Simulation summary

PBEsol gives a single Co adatom on Al(111) with Mn in a quarter of its top layer (remark: the adatom is metastable, as it's lower once it enters or rearranges the surface; the adatom is partly embedded, or the surface buckles under it; functionals disagree on its spin; the added element's arrangement is assumed) a distance to the nearest Mn atom (at its lowest site) of 2.19 Å, a height above the clean surface's outermost atom (at its lowest site) of 0.35 Å, a Bader charge (at its lowest site) of -2.14 e and a magnitude of its Hirshfeld spin moment (at its lowest site) of 0.14 μB.